{"formula": "Au₂Cd₃", "sg": "P3̄m1, no. 164", "xc": "HSE03", "DOS near EF (about ±0.2 eV) [states/eV per atom]": 0.315}
{"formula": "LaCoSn₅", "sg": "P4/mmm, no. 123", "xc": "optB86b-vdW", "DOS near EF (about ±0.2 eV) [states/eV per atom]": 0.624}
{"formula": "TiZrV2N4", "sg": "P3m1", "case": "on the lattice of TiNbV2N4", "xc": "r²SCAN", "DOS near EF (about ±0.2 eV) [states/eV per atom]": 0.506}
{"formula": "SnMoS₄", "sg": "Cm, no. 8", "xc": "rVV10", "DOS near EF (about ±0.2 eV) [states/eV per atom]": 0.357, "Voigt–Reuss–Hill shear modulus [GPa]": 17.71, "Young's modulus (Voigt–Reuss–Hill average) [GPa]": 45.72, "polycrystalline Poisson's ratio ν (Hill average)": 0.290}
{"formula": "Mo₄VRu", "sg": "P4/mmm, no. 123", "xc": "SCAN", "DOS near EF (about ±0.2 eV) [states/eV per atom]": 0.841}
{"formula": "VMnAl", "sg": "I4mm, no. 107", "xc": "SCAN+rVV10", "DOS near EF (about ±0.2 eV) [states/eV per atom]": 0.876, "⟨vF⟩ [10⁵ m/s]": 2.557}
{"formula": "Pb₂Si₃C₃", "sg": "Pm, no. 6", "xc": "LDA", "DOS near EF (about ±0.2 eV) [states/eV per atom]": 0.253}
{"formula": "Cd2SnPbAs4", "sg": "I-42m", "xc": "HISS", "DOS near EF (about ±0.2 eV) [states/eV per atom]": 0.016}
{"formula": "Y2RuPtZn", "sg": "Imm2", "xc": "optB88-vdW", "DOS near EF (about ±0.2 eV) [states/eV per atom]": 0.528}
{"formula": "RuMo₃CN", "sg": "Imm2, no. 44", "case": "keeping the TiMo₃CN lattice", "xc": "rev-vdW-DF2", "DOS near EF (about ±0.2 eV) [states/eV per atom]": 0.569}
{"formula": "Nb3Ni", "sg": "Pm-3n", "xc": "LDA", "DOS near EF (about ±0.2 eV) [states/eV per atom]": 1.117}
{"formula": "YTiB₄", "sg": "Immm, no. 71", "xc": "HSE06", "DOS near EF (about ±0.2 eV) [states/eV per atom]": 0.188}
{"formula": "Sc2SiTe", "sg": "R-3m", "case": "+1% biaxial strain in the (10-10) plane", "xc": "AM05", "DOS near EF (about ±0.2 eV) [states/eV per atom]": 0.224, "⟨vF⟩ [10⁵ m/s]": 5.514, "total energy per atom referenced to zero strain [meV atom⁻¹]": 1.775, "mean in-plane normal stress in the tension-positive convention [GPa]": 1.161}
{"formula": "PtSeTe", "sg": "P3̄m1, no. 164", "case": "under uniaxial strain of -0.75% in the [11̄00] direction", "xc": "r²SCAN+D3(BJ)", "DOS near EF (about ±0.2 eV) [states/eV per atom]": 0.353, "total energy per atom referenced to zero strain [meV atom⁻¹]": 0.457, "tension-positive uniaxial stress [GPa]": -0.929}
{"formula": "NiAs-type AuSn", "case": "+2.4% equibiaxial strain in (0001), other strain components zero", "xc": "PBEsol+SOC", "DOS near EF (about ±0.2 eV) [states/eV per atom]": 0.352, "⟨vF⟩ [10⁵ m/s]": 10.87}
{"formula": "Sc₂AsSe", "sg": "R3̄m, no. 166", "xc": "TM", "DOS near EF (about ±0.2 eV) [states/eV per atom]": 0.405, "⟨vF⟩ [10⁵ m/s]": 5.780}